Simulation summary

NbAuAl (I4mm) / HISS / density of states within about 0.2 eV of the Fermi level: 0.419 states/eV per atom / mean Fermi velocity: 5.019 10⁵ m/s
AlPd₂Mg₂ (Immm, no. 71), +0.5% [001] uniaxial strain / r²SCAN / lowest optical phonon at the zone centre (negative if imaginary): 82.99 cm⁻¹
Ga₃BN₂P₂ (Pm, no. 6) / revM06 / volume: 13 Å³ per atom
CsKPdGe2 (P-6m2) / MS2 / theoretical band gap: 0.4 eV